Calculated properties

* KCd2Zn2As3 [R-3m, no. 166]: DFT-HSE06 calculated direct gap Eg,dir 0.507 eV
* SrNiF6 [R-3m], (11-20) surface, 7.1 Å film: r2SCAN-L calculated energy band gap 1.83 eV
* PtNb2S6, neutral S vacancy (site 1 of 3) in a sheet, 27-atom cell, from the pure elements: DFT-PBEsol formation energy E_f 2.58 eV
* Sr2Zn3O5 [Immm, no. 71]: DFT-r2SCAN formation energy from the elements -2.10 eV per atom
* ordered Hf0.5Zr0.5VS4 [C2/m, no. 12], 2D form, 1 layer thick: HSE06+D3(BJ) magnetic moment per atom 0.17 Bohr magnetons per atom
* Sr4N2HBr [R-3m, no. 166], S_N, substitution level 1/8: r2SCAN+D4 (remark: doubtful: it includes the strain energy of another functional's geometry) substitution energy -1.37 eV
* Zr3Ta2AlC2 [P3m1, no. 156], (11-20) face, 7.9 Å thick film: DFT-PBEsol specific surface energy 2.47 J m⁻²
* Co6Pd [I4/mmm, no. 139], (100) face, 6.3 Å thick film: r2SCAN+rVV10 WF 4.50 eV
* Pd2Te [I4/mmm], (001) surface, 12.3 Å film: DFT-HSE06 calculated energy band gap 0.00 eV
* Mg2TaN3 [C2/m], (010) surface, 9.2 Å film: HISS+SOC calculated energy band gap 1.96 eV
* MgLa3Zn4 [R-3m, no. 166], (10-10) face, 7.3 Å thick film: DFT-r2SCAN mean density of states in a window of roughly ±0.2 eV centred on EF 0.891 states/eV per atom
* SrCd6Zn3Ag [P-6m2, no. 187]: DFT-r2SCAN formation energy from the elements -0.13 eV per atom
* HfAuAg, (110) slab, ca. 8 Å thick, outermost silver exchanged for mercury: v2-sregTM mean density of states in a window of roughly ±0.2 eV centred on EF 0.658 states/eV per atom
* Hf4ZnAlN2 [P-6m2]: DFT-HSE06 mean density of states in a window of roughly ±0.2 eV centred on EF 0.232 states/eV per atom
* SrAuBi [F-43m, no. 216], (110) face, 5.0 Å thick film: DFT-HSE06 VBM depth below vacuum 2.98 eV
* IrAgCu2Al4 [P3m1, no. 156], V_Ag^0, 32 atoms per supercell: DFT-HSE06 mean density of states in a window of roughly ±0.4 eV centred on EF 0.203 states/eV per atom
* beta-RbSiH3, (110) face, 14.0 Å thick film: r2SCAN+D3(BJ) VBM depth below vacuum 4.21 eV
* Sr2NiPt3Si4 [P-4m2, no. 115]: DFT-HSE06 mean density of states in a window of roughly ±0.4 eV centred on EF 0.408 states/eV per atom
* LaYMn4Si4 [P4/mmm], neutral Si-on-Mn antisite, 30-atom cell, from the pure elements: SCAN+rVV10 (remark: doubtful: it includes the strain energy of another functional's geometry) formation energy E_f 0.62 eV
* ordered NbWS0.5Te3.5 [P3m1, no. 156]: DFT (LDA) mean density of states in a window of roughly ±0.4 eV centred on EF 0.500 states/eV per atom
* WNi2 [Immm, no. 71], (110) face, 6.4 Å thick film: DFT-PBEsol WF 5.07 eV
* PdZrMoSe6 [Cm, no. 8], 2D form, N = 2 layers: MS1 calculated energy band gap 0.00 eV
* C3N [Cmmm, no. 65], V_C^0 (site 1 of 2), 32 atoms per supercell: sX-LDA (remark: doubtful: differences from other cells or methods may come from unequal k-meshes, smearings or other settings) maximum local spin moment 0.696 Bohr magnetons
* Rh5Cu [C2/m], (110) surface, 13.6 Å film: DFT-PBEsol mean density of states in a window of roughly ±0.2 eV centred on EF 1.680 states/eV per atom